CHGNet 0.3.0 (machine-learned potential) predicts that BeP$_{2}$ (P2$_{1}$/c, No. 14) ((010)-plane biaxial strain: -0.5%) has a strain-induced change in total energy of 0.294 meV atom⁻¹ and a mean in-plane stress (negative in compression) of -0.531 GPa.
r²SCAN predicts that SrMoW5S8 (P1) has a maximum first-shell bond length around strontium of 3.195 angstrom.
PBEsol+DMFT predicts that Cr3Co4Si (I4/mmm) has a highest long-lived on-site d-electron moment in the paramagnetic (PM) phase of 2.352 μ_B and a largest unscreened (instantaneous) d-shell local moment of 2.919 μ_B.
r²SCAN predicts that Nb$_{3}$VCrN$_{5}$ (R3m, No. 160) has a lattice parameter a of 3.092 angstrom, a c of 36.74 angstrom, a mass density of 7.399 g/cc and a mean nearest-neighbour distance of 2.123 angstrom.
optB86b-vdW predicts that TiMnIrPd (P4$_{2}$/mmc, No. 131) has a density of electronic states g(E) within roughly 0.2 eV on either side of the Fermi level of 0.890 states/eV per atom, an electron spin polarization in an energy window around E$_{F}$ of -34.75 % and a maximum site-projected spin moment of 3.389 μ_B.
PBEsol gives Mn4CrSi3 (I4/mcm) a density of electronic states g(E) within roughly 0.4 eV on either side of the Fermi level of 0.993 states/eV per atom, an electron spin polarization in an energy window around E$_{F}$ of -0.51 % and a maximum site-projected spin moment of 1.061 μ_B.
HSE06 gives AgMnTiSe$_{4}$ (Imma, No. 74) a density of electronic states g(E) within roughly 0.4 eV on either side of the Fermi level of 0.257 states/eV per atom and a maximum site-projected spin moment of 4.071 μ_B.
r²SCAN predicts that Ni$_{4}$In$_{3}$Sn$_{2}$Sb (P3m1, No. 156) ((0001)-plane biaxial strain: -3.6%) has a density of electronic states g(E) within roughly 0.2 eV on either side of the Fermi level of 0.343 states/eV per atom, a strain-induced change in total energy of 24.68 meV atom⁻¹ and a mean in-plane stress (negative in compression) of -6.241 GPa.
r²SCAN gives TlCu$_{3}$Se$_{2}$ (C2/m, No. 12) ((001)-plane biaxial strain: -1.5%) a V/N of 19.4 Å³ per atom.
r2SCAN+D3(BJ) predicts that C$_{4}$H$_{12}$F$_{4}$O$_{2}$Se$_{2}$Sn$_{2}$ (P$\bar{1}$, No. 2) has a maximum first-shell bond length around oxygen of 1.715 angstrom.
PBEsol predicts that Ir$_{5}$Cu (P4/mmm, No. 123) has a density of electronic states g(E) within roughly 0.2 eV on either side of the Fermi level of 0.935 states/eV per atom, an isotropic shear modulus μ (Hill approximation) of 182.5 GPa, a modulus of elasticity (Hill average) of 462.0 GPa, an elastic stiffness constant C$_{11}$ of 630.1 GPa, an elastic stiffness constant C$_{12}$ of 176.6 GPa and an elastic stiffness constant C$_{13}$ of 232.6 GPa.
HSE06 predicts that ScMnCl$_{5}$ (C2/c, No. 15) (90° magnetic spiral) has a computed energy gap of 4.50 eV.
MACE-MPA-0 (machine-learned potential) predicts that ordered TaRhGa$_{0.5}$Al$_{0.5}$ (P$\bar{6}$m2, No. 187) (remark: without LO-TO splitting) has a highest Γ-point phonon frequency of 311 1/cm.
rev-vdW-DF2 predicts that ordered W$_{0.5}$Mo$_{0.5}$STe (P$\bar{3}$m1, No. 164) has a ΔE$_{f}$ of -0.51 eV per atom.
PBEsol+DMFT predicts that Fe$_{2}$Si (P$\bar{3}$m1, No. 164) ((0001)-plane biaxial strain: -1%) has a highest long-lived on-site d-electron moment in the paramagnetic (PM) phase of 2.279 μ_B and a largest unscreened (instantaneous) d-shell local moment of 2.557 μ_B.
PBEsol gives SrPb$_{2}$Te$_{3}$ (P$\bar{3}$m1, No. 164) (lattice fixed to that of SrSn$_{2}$Te$_{3}$) a Debye temperature from elastic constants of 192.0 K.